At the DFT-LDA level, a substitutional Sn impurity at the Sb site (Sn_Sb) (site 1 of 3) in ordered In0.6Al0.4As0.4Sb0.6 in R3m (16.7% Sn) (remark: doubtful) shows a net spin moment of the cell of 0.254 μB and a largest spin moment on one atom of 0.131 μB.

At the DFT-LDA level, a neutral B interstitial in CoAl11 in P-3m1 (48-atom cell) (remark: doubtful) shows a net spin moment of the cell of 0.000 μB.

At the WC level, neutral antisite Zn on the Si sublattice (Zn_Si) in SnZn2Si2O8 in C2/m (26-atom cell) (remark: doubtful: the moment doesn't fit the electron count, so bands are partly filled on this k-mesh) shows a net spin moment of the cell of 0.517 μB and a largest spin moment on one atom of 0.118 μB.

According to MVS, a substitutional Fe impurity at the Cu site (Fe_Cu) in CuMg5O6 in C2/m (1 in 4) has a net spin moment of the cell of 7 μB and a largest spin moment on one atom of 4.065 μB.

At the DFT (PBEsol) level, a substitutional Nb impurity at the Ge site (Nb_Ge) in kesterite ZnCu2GeTe4 (1 in 4) (remark: doubtful: the moment doesn't fit the electron count, so bands are partly filled on this k-mesh) shows a net spin moment of the cell of 0.704 μB and a largest spin moment on one atom of 0.527 μB.

According to AK13, a substitutional Si impurity at the In site (Si_In) (site 1 of 2) in MnIn2ZnO6 in R3 (1 in 8) has a net spin moment of the cell of 13 μB and a largest spin moment on one atom of 3.317 μB.

According to BEEF-vdW, a substitutional O impurity at the F site (O_F) (next to 8 F, 1 La, 1 Na and 2 Sr) in LaSrNaF6 in P3 (8.33% O) has a net spin moment of the cell of 1 μB and a largest spin moment on one atom of 0.723 μB.

At the r2SCAN0 level, a substitutional Ta impurity at the Ru site (Ta_Ru) in Al2Ru in I4/mmm (1 in 9) (remark: doubtful: the k-mesh, or the interpolation on it, may be too coarse) shows a net spin moment of the cell of 0.249 μB and a largest spin moment on one atom of 0.068 μB.

According to SOGGA11, Mn substituting for Si (site 5 of 6) in SnGe3Si3 in Cm (1 in 18) (remark: doubtful: the moment doesn't fit the electron count, so bands are partly filled on this k-mesh) has a net spin moment of the cell of 3.444 μB and a largest spin moment on one atom of 3.471 μB.

At the DFT (PBEsol) level, Si substituting for P in H2MnPCO6 in C2/m (1 in 4) shows a net spin moment of the cell of 19 μB and a largest spin moment on one atom of 4.148 μB.

According to PBEsol+D3, a substitutional Sb impurity at the Si site (Sb_Si) in orthorhombic Bi2SiO5 in Cmc21 (1 in 4) has a net spin moment of the cell of 1 μB and a largest spin moment on one atom of 0.297 μB.

At the PBEsol+D3(BJ) level, a substitutional P impurity at the Si site (P_Si) in ordered Li2MgSi0.5Ge0.5 in Cmm2 (1 in 4) (remark: doubtful: the moment doesn't fit the electron count, so bands are partly filled on this k-mesh) shows a net spin moment of the cell of 0.628 μB and a largest spin moment on one atom of 0.017 μB.